First-principles data

r²SCAN+rVV10 run on GeSiTe3 in P-31m, trigonal, T/K = 600 finished: cubic anharmonicity of the forces at classical thermal amplitudes as a percentage of the harmonic term = 28, percent 4-phonon contribution to τ⁻¹ of heat-carrying phonons = 11, percentage of κ_lat carried by phonon coherences = 13
r²SCAN run on Cu2WO5 in C2/m, monoclinic (remark: without LO-TO splitting) finished: highest optical phonon frequency at Γ = 968 1/cm
r²SCAN+U run on Mg2MnTa2O8 in C2/c finished: computed direct gap Eg^dir = 3.47 eV, computed energy gap including spin-orbit interaction = 3.41 eV
r²SCAN run on BaLu2O4 in Fd-3m, cubic finished: computed direct gap Eg^dir = 3.71 eV
r²SCAN+U run on Mg8V5O16 in P1 finished: formation energy from the elements = -2.78 eV per atom
r²SCAN and r²SCAN+rVV10 run on Ba4SnAs4 in P42/nmc, tetragonal finished: static dielectric constant = 19.3
r²SCAN+U and HSE06 run on NH4NaMnP2O7·3H2O in Cc, monoclinic finished: highest longitudinal piezoelectric constant e = 0.39 C/m², longitudinal piezoelectric d constant maximised over direction = 3.4 pC/N, largest shear component of the piezoelectric strain tensor = 4.0 pC/N, absolute value of the hydrostatic piezoelectric charge coefficient = 6.7 pC/N, maximum longitudinal piezoelectric voltage coefficient = 54.3 mV m/N, highest thickness coupling coefficient k_t² = 2.8 %
r²SCAN run on YMoB4 in Pbam, orthorhombic finished: ⟨ε∞⟩ = 30.06
r²SCAN run on InAl3(BO3)4 in R32, at 300 K finished: lattice thermal conductivity along the a axis = 9.9 W m⁻¹ K⁻¹, κph ∥ b = 9.9 W m⁻¹ K⁻¹, lattice thermal conductivity along the c axis = 11 W m⁻¹ K⁻¹
r²SCAN+U run on orthorhombic gadolinium nickelate finished: distance between the nearest nickel and oxygen atoms = 1.94 Å, distance between the nearest gadolinium and oxygen atoms = 2.29 Å
r²SCAN run on RbY2CuS4 in Cmcm, orthorhombic finished: position of the strongest infrared absorption band = 243 1/cm, absolute infrared intensity of the most intense band = 866 km/mol, summed IR intensity ΣI_IR = 3326 km/mol, maximum polar-mode LO frequency ωLO = 338 1/cm
r²SCAN and HSE06 run on Ba5Gd8Zn4O21 in I4/m, tetragonal finished: position of the strongest infrared absorption band = 312 1/cm, absolute infrared intensity of the most intense band = 6432 km/mol, summed IR intensity ΣI_IR = 29039 km/mol, maximum polar-mode LO frequency ωLO = 588 1/cm
HSE06+SOC run on Y4C3 in I-43d, cubic, electron transport finished: thermoelectric power at 300 K and a carrier density of 1e+18 cm⁻³ = -452 μV K⁻¹, thermoelectric power at 300 K and a carrier density of 1e+19 cm⁻³ = -258 μV K⁻¹, thermoelectric power at 300 K and a carrier density of 1e+20 cm⁻³ = -99 μV K⁻¹, thermoelectric power at 300 K and a carrier density of 1e+21 cm⁻³ = -30 μV K⁻¹
r²SCAN run on BaIn(BF4)F2 in P1, triclinic finished: position of the strongest infrared absorption band = 1109 1/cm, absolute infrared intensity of the most intense band = 772 km/mol, summed IR intensity ΣI_IR = 3305 km/mol, maximum polar-mode LO frequency ωLO = 1158 1/cm
r²SCAN+SOC run on C12H18BaN8O10 in C2, monoclinic, electron transport (remark: The electrons are so heavy that they may hop rather than move in bands, which the calculation assumes) finished: thermoelectric power at 900 K and a carrier density of 1e+18 cm⁻³ = -777 μV K⁻¹, thermoelectric power at 900 K and a carrier density of 1e+19 cm⁻³ = -578 μV K⁻¹, thermoelectric power at 900 K and a carrier density of 1e+20 cm⁻³ = -379 μV K⁻¹, thermoelectric power at 900 K and a carrier density of 1e+21 cm⁻³ = -173 μV K⁻¹
HSE06+SOC run on CaAgBiF6 in P42nm, holes (remark: The holes are so heavy that they may hop rather than move in bands, which the calculation assumes) finished: thermoelectric power at 900 K and a carrier density of 1e+18 cm⁻³ = 825 μV K⁻¹, thermoelectric power at 900 K and a carrier density of 1e+19 cm⁻³ = 627 μV K⁻¹, thermoelectric power at 900 K and a carrier density of 1e+20 cm⁻³ = 428 μV K⁻¹, thermoelectric power at 900 K and a carrier density of 1e+21 cm⁻³ = 225 μV K⁻¹